According to r2SCAN molecular dynamics, the recoil ejection of HfF from the surface of initially bare monoclinic HfO2(-111), then modified (O replaced by 2 F: 5.3 per nm²) (kick along the outward normal to the group HfF as a whole, which has 3 Hf-O and 4 Hf-F bonds to the surface and whose Hf lies 1.86 Å below the highest atom, 1.31 nm² cell at 0 K, one trajectory after a recoil of 20.54 eV) (remark: may be off, as the trajectory didn't conserve energy well) has a F_restoring on HfF at t = 113.55 fs of 0.19 eV/Å, a F_restoring on HfF at t = 142.77 fs of 1.12 eV/Å, a F_restoring on HfF at t = 171.8 fs of -3.01 eV/Å, a F_restoring on HfF at t = 198.38 fs of 4.79 eV/Å and a F_restoring on HfF at t = 234.59 fs of 3.34 eV/Å.